Formula; Symmetry; System; Theory; Remark; Ionization potential (IP) [eV]
orthorhombic Ag3PSe4; Pmn2_1, orthorhombic; (100) face, film 11.8 angstroms in thickness; DFT-PBEsol; -; 5.10
Cd3Zn2S5; C2; (100) surface, 13.4 Å film; r2SCAN+D4; -; 6.24
tetragonal In2Sb4SnZn; I-42m, tetragonal; (100) face, film 16.0 angstroms in thickness; DFT (r2SCAN); -; 5.06
monoclinic potassium nitrite (KNO2); P2_1/c, monoclinic; (001) face, film 16.8 angstroms in thickness; HSE12s; -; 6.49
RbCuO2; Cmcm; (100) surface, 4.9 Å film; hybrid DFT (HSE06); -; 4.19
trigonal CF2N2Sr2; P-3m1, trigonal; (11-20) face, film 6.0 angstroms in thickness; HISS; -; 4.86
monoclinic MnPt2Se6; C2/m, monoclinic; 2D sheet, N = 2 layers; r2SCAN+rVV10; -; 5.51
orthorhombic CdHg4Te5; Imm2, orthorhombic; (100) face, film 9.2 angstroms in thickness; HLE16; -; 6.50
monoclinic AuO; P2_1/c, monoclinic; (110) face, film 10.9 angstroms in thickness; hybrid DFT (HSE06); -; 6.94
rhombohedral scandium(III) selenide (Sc2Se3); R-3m, rhombohedral; 2D sheet, thickness 1 layer; DFT (LDA); -; 6.44
monoclinic CoPTe; P2_1/c, monoclinic; (100) face, film 11.5 angstroms in thickness; DFT (r2SCAN); -; 4.84
monoclinic strontium disulfide (SrS2); C2/c, monoclinic; (010) face, film 11.2 angstroms in thickness; DFT-PBEsol; -; 4.23
monoclinic GaIn3Se4; Pm, monoclinic; 2D sheet, N = 2 layers; rev-vdW-DF2; doubtful; 5.89
barite-type ClO4Tl; -; (100) face, film 9.3 angstroms in thickness; DFT (r2SCAN); -; 7.41
tetragonal Cu4S4Zr; I-42m, tetragonal; (001) face, film 10.7 angstroms in thickness; DFT-PBEsol; -; 5.81
PbSnS3; Pnma; (010) surface, 3.9 Å film; HISS; -; 6.98
Hf5S8Se2; C2/m; sheet, 2 layers; HSE06+D3(BJ); -; 6.69
monoclinic CdHg2Te5Zn2; C2, monoclinic; (100) face, film 20.0 angstroms in thickness; r2SCAN+D4; -; 5.55
Si7C; I-42m; (100) surface, 10.3 Å film; DFT (r2SCAN); -; 4.90
CoAlCl6; -; neutral Al vacancy in a sheet, 32-atom cell; DFT (r2SCAN); doubtful: the run may have ended in a false, metastable or unconverged electronic or spin state; 7.51
orthorhombic Cr2GaSe8V2; Imm2, orthorhombic; (110) face, film 15.1 angstroms in thickness; DFT (r2SCAN); -; 5.39
LaPTe; -; thin (010)-oriented layer, about 8 Å thick, orientation given in the ordered crystal's axes, with sulfur in place of the outermost tellurium; optB88-vdW; -; 4.09
monoclinic Ni3O6Tl; C2/m, monoclinic; (010) face, film 16.9 angstroms in thickness; DFT (r2SCAN); -; 5.76
monoclinic F6LiV; C2/m, monoclinic; (100) face, film 11.3 angstroms in thickness; LAK; -; 10.28
trigonal LaO6RuSb; P312, trigonal; (11-20) face, film 5.3 angstroms in thickness; DFT-PBEsol; -; 5.43
monoclinic HKSn; P2_1/m, monoclinic; (010) face, film 11.4 angstroms in thickness; hybrid DFT (HSE06); -; 3.08
orthorhombic copper molybdate (CuMoO4); Cmcm, orthorhombic; (110) face, film 14.4 angstroms in thickness; r2SCAN+rVV10; -; 5.65
monoclinic As2Ga3P; C2, monoclinic; (100) face, film 17.8 angstroms in thickness; DFT-PBEsol; -; 5.00
Mn2SnS6; C2/m; sheet, 1 layer; r2SCAN+rVV10; -; 6.44
orthorhombic BeGeN2; Pna2_1, orthorhombic; (010) face, film 5.9 angstroms in thickness; vdW-DF2; -; 6.48
orthorhombic Br3InMg; Pnma, orthorhombic; (010) face, film 3.9 angstroms in thickness; DFT (r2SCAN); -; 6.44
RbLiCdS2; C2/m; (010) surface, 4.2 Å film; HISS; -; 5.74